Computed values

Calculations on a vacancy of Ga in beta-Ga2O3 [C2/m] (charge 0, spin 1/2, on the Ga site with 4 O at a mean 1.84 Å, about C1 symmetry, nucleus: Ga with 4 O at 1.80 to 1.99 Å, 2.76 Å from the atom with the most spin) with hybrid DFT (HSE06) (remark: this charge is never the stable one; the isotropic part lacks core polarization) yield an isotropic hyperfine parameter a(⁶⁹Ga) of -27.4 MHz and an anisotropic part (A∥ − a$_{iso}$)/2 of the ⁶⁹Ga hyperfine interaction of 1.39 MHz.
Calculations on a native N interstitial in alpha-gallium nitride (charge +2, spin 1/2, about C1 symmetry, nucleus: Ga with 4 N at 1.92 to 1.95 Å, 5.38 Å from the atom with the most spin) with PBEsol on HSE06 geometries (remark: the isotropic part lacks core polarization) yield an isotropic hyperfine parameter a(⁶⁹Ga) of 15.0 MHz and an anisotropic part (A∥ − a$_{iso}$)/2 of the ⁶⁹Ga hyperfine interaction of 1.76 MHz.
Calculations on Ga on Zn's site next to N on O's site in InGaZnO4 [P2/m] (Ga and Zn ordered in rows, charge +1, spin 1/2, on the O site with 2 Ga and 2 Zn at a mean 2.03 Å, about Cs symmetry, nucleus: Ga with 4 O at 1.87 to 2.17 Å and 1 N at 1.96 Å, 1.96 Å from the atom with the most spin, mean of 2 alike) with r²SCAN on HSE06 geometries (remark: the isotropic part lacks core polarization; in a test radical the isotropic part was over 25% off the all-electron value) yield an isotropic hyperfine parameter a(⁶⁹Ga) of -107 MHz and an anisotropic part (A∥ − a$_{iso}$)/2 of the ⁶⁹Ga hyperfine interaction of -1.85 MHz.
With PBEsol on HSE06 geometries, we obtain for an As vacancy adjacent to N on the As site in zinc-blende gallium arsenide (charge 0, spin 1/2, about C1 symmetry, nucleus: Ga with 1 N at 2.07 Å and 2 As at 2.56 Å, with the most spin) (remark: this charge is never the stable one; the isotropic part lacks core polarization) an isotropic hyperfine parameter a(⁶⁹Ga) of 1966 MHz and an anisotropic part (A∥ − a$_{iso}$)/2 of the ⁶⁹Ga hyperfine interaction of 49.8 MHz.